First-principles data

IGZO (space group R3m), +0.75% uniaxial strain along [1-100] / r2SCAN / static ε_r: 10.6
antiperovskite Na3TeH / LDA / static ε_r: 11.7
KRb3Ag2Sb2 (space group Pm) / PBEsol (remark: doubtful) / static ε_r: 11.8
BaMg2P2O8 (space group R-3) / PBEsol / static ε_r: 9.9